Simulation summary

Task: estimate the HSE06 result for the (110) facet of tetragonal zinc manganese selenide (Zn3MnSe4) [#121] (outermost layer Zn2Se2, subsurface ZnMnSe2, from the bulk band edges).
Answer: IP 6.33 eV

Task: estimate the r2SCAN result for a (01-1)-oriented triclinic BaCa2Ge3O9 surface [#2] (outermost layer 2 O, subsurface CaO, from the bulk band edges).
Answer: IP 6.96 eV

Task: estimate the HSE06 result for a (10-11)-oriented hexagonal Ho(OH)3 surface (outermost layer half a layer of H, subsurface O, half a layer of H and O, from the bulk band edges) (remark: 4f levels left out).
Answer: IP 6.04 eV

Task: estimate the r2SCAN result for the (111) facet of orthorhombic barium gallium nitride (Ba3Ga2N4) [#52] (outermost layer Ga, subsurface Ba, from the bulk band edges).
Answer: IP 2.02 eV

Q: What does r2SCAN+rVV10 give for a (0001)-oriented rhombohedral YOCl surface (outermost layer Cl, subsurface Y, from the bulk band edges)?
A: The IP is 8.23 eV.

Q: What does r2SCAN give for the (120) facet of orthorhombic lead aluminum oxide (PbAl2O4) [#40] (outermost layer half a layer of O, subsurface O and Al, from the bulk band edges)?
A: The IP is 6.96 eV.

Q: What does HSE06 give for the (211) surface of Nd3Au3Bi4 [I-43d] (ending in Bi over Nd, from the bulk band edges) (remark: 4f levels left out)?
A: The IP is 4.29 eV.

Task: estimate the r2SCAN result for the (100) surface of LiSr4Si4N8F [P4nc] (ending in SrSi over N, from the bulk band edges).
Answer: IP 2.95 eV

Task: estimate the HSE06 result for the (100) surface of Cd4BeS5 [I-4] (ending in S over Cd and Cd, from the bulk band edges).
Answer: IP 7.77 eV

Q: What does r2SCAN+U give for the (100) facet of orthorhombic magnesium tungsten oxide (MgW2O6) [#31] (outermost layer 2 O, subsurface 2 W, from the bulk band edges)?
A: The IP is 4.92 eV.

Task: estimate the r2SCAN result for the (010) facet of monoclinic copper platinum sulfide (CuPt2S4) [#10] (outermost layer Pt, subsurface 2 S, from the bulk band edges).
Answer: IP 5.24 eV

Task: estimate the r2SCAN result for the (001) facet of tetragonal barium samarium platinum oxide (BaSm2PtO5) [#127] (outermost layer half a layer of O, subsurface BaPt, from the bulk band edges) (remark: 4f levels left out).
Answer: IP 4.61 eV

Task: estimate the HSE06 result for the (001) facet of orthorhombic zinc molybdenum nitride (Zn3MoN4) [#31] (outermost layer N, subsurface Zn3Mo, from the bulk band edges).
Answer: IP 7.75 eV

Q: What does HSE06 give for the (001) facet of orthorhombic manganese iron oxide (MnFe3O5) [#63] (outermost layer MnO, subsurface O, from the bulk band edges)?
A: The IP is 5.12 eV.

Task: estimate the HSE06 result for a (10-14)-oriented dolomite-type MgSn(BO3)2 surface (outermost layer 2 O, subsurface MgSnB2O2, from the bulk band edges).
Answer: IP 9.05 eV

Q: What does HSE06 give for a (110)-oriented monoclinic CuAlSeS surface [#9] (outermost layer S, subsurface Al, S and Al, from the bulk band edges)?
A: The IP is 6.17 eV.

Q: What does HSE06 give for the (10-10) surface of BiScO3 [R3c] (ending in O over BiSc, from the bulk band edges)?
A: The IP is 6.42 eV.

Q: What does r2SCAN give for a (101)-oriented chalcopyrite BeSnAs2 surface (outermost layer half a layer of As, subsurface Sn, from the bulk band edges)?
A: The IP is 4.75 eV.

Q: What does HSE06 give for the (100) surface of Ba2YInS5 [Cmc21] (ending in Ba2YInS5 over Ba2YInS5, from the bulk band edges)?
A: The IP is 5.57 eV.

Q: What does r2SCAN give for a (100)-oriented double perovskite Ba2YSbO6 surface (outermost layer O, subsurface 2 Ba, from the bulk band edges)?
A: The IP is 4.35 eV.

Q: What does HSE06 give for the (111) facet of monoclinic yttrium copper oxide (YCu2O4) [#15] (outermost layer Cu, subsurface O, from the bulk band edges)?
A: The IP is 5.95 eV.

Q: What does r2SCAN give for a (100)-oriented 6H-perovskite Ba3CaSb2O9 surface (outermost layer 2 O, subsurface O, from the bulk band edges)?
A: The IP is 6.43 eV.

Task: estimate the HSE06 result for the (110) facet of tetragonal silver cadmium aluminum sulfide (AgCd2AlS4) [#121] (outermost layer AgAlS2, subsurface S, from the bulk band edges).
Answer: IP 6.70 eV

Task: estimate the HSE06 result for a (100)-oriented tetragonal ordered BeTe0.5Se0.5 surface [#115] (outermost layer BeTe, subsurface BeSe, from the bulk band edges).
Answer: IP 5.97 eV